{"formula": "AlN(10-10) surface with one OH on every surface Al atom and one H on every surface N atom", "case": "etch step *Al + *OH + HF(g) + NH3(g) → *Al-F + H2O(g) + NH3(g) (HF turning OH into H2O, with NH3 as the proton's relay), lateral cell size: 0.93 nm²", "xc": "r2SCAN+rVV10", "remark": "the saddle covers only a later part of the step; the surface is metastable, as it has a lower form", "Al-F distance at the transition state (a bond that the reaction forms) [Å]": 2.72, "N-H distance at the transition state (a bond that the reaction forms) [Å]": 1.17, "O-H distance at the transition state (a bond that the reaction forms) [Å]": 2.35, "scissile F–H bond length in the transition structure [angstrom]": 1.25, "scissile N–H bond length in the transition structure [angstrom]": 1.02, "scissile O–Al bond length in the transition structure [angstrom]": 1.75}
{"formula": "SiO2(101) (α-cristobalite, OSiMe3: 2.4 nm⁻², OH: 2.4 nm⁻²)", "case": "C atom (in a molecule with no bond to the surface; bonded to N and 3 C; one of 2 alike) of intact adsorbed W(NtBu)2(NMe2)2, 0.61 nm⁻² coverage", "xc": "HSE06 ΔSCF on r2SCAN+rVV10 geometries", "remark": "its lab check passed, but had no case like this; one of several forms of this termination", "C 1s core ionization energy (relative to the vacuum level of the surface with no adsorbate, calibrated using one experimental peak) [eV]": 290.50}
{"formula": "a-InZnO (In:Zn = 2:1)", "case": "O atom (neighbours In at 2.03 Å (which has 6 O), In at 2.07 Å (6 O), In at 2.13 Å (6 O)), melt-quench model no. 1, without defects, 1 eV smearing, energy calibration from the experimental ZnO peak position", "xc": "r2SCAN with half a core hole", "remark": "not checked against measurements; a learned potential made the glass", "O K-edge absorption cross section at the 1st of 4 peaks [Mb]": 1.08, "O K-edge XAS peak cross-section (peak 2 of 4) [Mb]": 0.72, "O K-edge NEXAFS cross section at the 3rd of 4 maxima [Mb]": 0.81, "σ_abs at the 4th of 4 O K-edge maxima [Mb]": 0.68}
{"formula": "a single Cu adatom on Al(111) with Ta in a quarter of its top layer", "xc": "transition-state theory on r2SCAN+rVV10", "remark": "not checked against measurements; the adatom is metastable, as it's lower once it enters or rearranges the surface; the added element's arrangement is assumed", "hopping rate per path in the easiest direction at 25 °C [s⁻¹]": 4e+07, "hopping rate per path in the easiest direction at 100 °C [s⁻¹]": 3.4e+08, "hopping rate per path in the easiest direction at 250 °C [s⁻¹]": 4e+09, "hopping rate per path in the easiest direction at 400 °C [s⁻¹]": 1.5e+10}
{"formula": "amorphous In-Ga-Zn oxide (In:Ga:Zn = 5:1:6)", "case": "O atom (neighbours In at 2.05 Å (which has 5 O), In at 2.07 Å (6 O), In at 2.08 Å (5 O)), defect-free, quenched sample 5, 1 eV broadening, energy scale calibrated to ZnO's measured peak", "xc": "r2SCAN with a full core hole", "remark": "such values missed their lab check; a learned potential made the glass", "E_onset (O K-edge, σ = 0.25 Mb) [eV]": 531.37, "O K-edge XAS centroid (528–548 eV) [eV]": 538.34, "O K-edge XAS peak position (1st of 4 peaks) [eV]": 533.1, "photon energy of O K-edge absorption peak 2 of 4 [eV]": 535.1, "oxygen K-edge NEXAFS peak position (3rd peak out of 4) [eV]": 537.8, "energy of the 4th of 4 peaks in the oxygen K-edge X-ray absorption spectrum [eV]": 540.1}
{"formula": "h-BN", "case": "N monovacancy, total magnetic moment 1 μB for q = 0 and 0 μB for q = -1", "xc": "hybrid DFT (HSE06)", "remark": "such values missed their lab check", "reorganization energy in charge state 0, from the optimized geometry of charge state -1 [eV]": 0.77, "Huang-Rhys parameter for charge state 0, from the relaxed geometry of charge state -1": 17, "effective harmonic phonon energy of the q = 0 potential energy curve in the 0/-1 configuration coordinate diagram [meV]": 40, "reorganization energy in charge state -1, from the optimized geometry of charge state 0 [eV]": 0.60, "Huang-Rhys parameter for charge state -1, from the relaxed geometry of charge state 0": 13, "effective harmonic phonon energy of the q = -1 potential energy curve in the 0/-1 configuration coordinate diagram [meV]": 39}
{"formula": "atomic H adsorbed on Al/Rh-terminated RhAl(110) precovered with 6.9 Cl per nm²", "case": "1.01 nm² cell", "xc": "rev-vdW-DF2", "net charge of the adsorbed species by Bader analysis [e]": -0.32, "Δφ on adsorption [eV]": 0.01, "largest harmonic frequency of the adsorbed species [cm^-1]": 1109}
{"formula": "baddeleyite-type HfO2", "case": "defect pair of Sn replacing Hf and N replacing O, charge +2, at a 3-fold site of O, C1 symmetry, local vibrational mode: the only one, mainly a stretch of O-N", "xc": "HSE06 at r2SCAN's lattice", "remark": "its lab check passed, but had no case like this", "vibrational frequency in the harmonic approximation [cm^-1]": 1051}
{"formula": "glassy Ga2O3", "case": "O atom (bonded to 3 Ga; 2.85 Å from the defect) at interstitial H (charge -1; as a hydroxyl; nearest metals Ga at 2.4 Å, Ga at 2.6 Å, Ga at 2.8 Å, Ga at 2.8 Å and Ga at 2.9 Å)", "xc": "DFT (r2SCAN)", "remark": "such values missed their lab check; a learned potential made the glass; metals trap two of the electrons", "¹⁷O quadrupole coupling C_Q (eQV_zz/h) [MHz]": 5.51, "EFG tensor asymmetry": 0.32}
{"formula": "a-InGaO (In:Ga = 1:5)", "case": "O atom (bonded to 1 In and 2 Ga; 3.75 Å from the defect) at an O vacancy holding one H (charge +1; as H on metal; the missing O was bonded to 1 In and 2 Ga; nearest metals Ga at 1.6 Å, Ga at 2.0 Å, In at 2.5 Å, Ga at 3.3 Å and Ga at 3.6 Å)", "xc": "DFT (r2SCAN)", "remark": "not checked against measurements; a learned potential made the glass; without the cell's charged background, about 0.2 eV higher per unit of positive charge; with the core hole its sign may differ", "initial-state chemical shift of the O 1s binding energy from its mean in the defect-free film [eV]": 0.12, "defect-induced initial-state shift in the O 1s binding energy of the same atom [eV]": 0.05}
{"formula": "a-InGaO (In:Ga = 3:1)", "case": "O atom (bonded to 4 In; 2.83 Å from the defect) at an O vacancy (charge +2; the missing O was bonded to 3 In and 1 Ga; nearest metals In at 2.2 Å, Ga at 2.2 Å, In at 2.3 Å, In at 2.5 Å and In at 3.3 Å)", "xc": "DFT (r2SCAN)", "remark": "not checked against measurements; a learned potential made the glass; the structure isn't a minimum in HSE06; without the cell's charged background, about 0.2 eV higher per unit of positive charge; with the core hole its sign may differ", "initial-state chemical shift of the O 1s binding energy from its mean in the defect-free film [eV]": 0.15, "defect-induced initial-state shift in the O 1s binding energy of the same atom [eV]": 0.45}
{"formula": "Os2Al3", "sg": "I4/mmm", "case": "freestanding (001) thin film (t = 2.83 nm), 20 atomic layers, Al termination top and bottom, bulk-truncated d12(Al–Os) = 1.26 Å", "xc": "RPBE on rescaled r2SCAN geometries", "remark": "not checked against measurements", "energy per atom relative to the bulk crystal at 0 K [eV per atom]": 0.085, "effective surface energy γ_eff at 0 K (excess energy per nominal area) [J m⁻²]": 1.37}
{"formula": "sinoite (Si2N2O)", "case": "Ni replacing Si, charge -2, spin 1, about C1 symmetry, nucleus: Ni with 1 O at 1.88 Å and 3 N at 1.93 to 1.96 Å, part of the defect and with the most spin", "xc": "hybrid DFT (HSE06)", "remark": "not checked against measurements; the sign means little, as η is near 1", "nickel-61 quadrupolar coupling constant CQ [MHz]": 30.2, "asymmetry parameter of the electric-field-gradient (EFG) tensor": 0.94}
{"formula": "the reaction 5 Ti(C6H6)2(g) + 9 SiH2I2(g) → Ti5Si3(s) + 10 C6H6(g) + 6 SiHI3(g) + 6 H2(g)", "xc": "r2SCAN+rVV10//rev-vdW-DF2", "remark": "this method missed its lab check, putting depositions too far uphill", "reaction energy from total electronic energies [eV]": -6.04, "reaction free energy at 200 °C with each gas at 1 bar [eV]": -10.45, "reaction free energy at 300 °C with each gas at 1 bar [eV]": -11.35, "reaction free energy at 400 °C with each gas at 1 bar [eV]": -12.26}
{"formula": "β-Si3N4(0001) covered with NH2 (6.0 nm⁻²) and NH (6.0 nm⁻²)", "case": "band of the Si-N stretch of NH2 bonded to Si (mixed with the motion of the slab's own bonds; 6 modes per cell) at the reacting site before the step N-H* + HfBr4 → N-HfBr3* + HBr, slab model with a cell area of 1.5 nm²", "xc": "r2SCAN+rVV10", "⟨d⟩ of the stretching bonds [angstrom]": 1.728, "bond-projected interatomic force constant in Cartesian coordinates [eV/Å²]": 20.2}
{"formula": "the second transition state in the aqueous cleavage of the Si-Si bond of Si(OH)3-SiH(SiH3)2 (a cluster model of silicon) by HF", "case": "3 further explicit waters, etchant at 1 mol/L, associative path; at this point: Si-Si breaks", "xc": "ωB97M-V/SMD//B3LYP-D4", "Wiberg bond index of the Si–Si bond to the leaving group": 0.26, "partial charge on the central Si from IAO population analysis [e]": 1.90, "IAO charge on the leaving Si [e]": -0.43}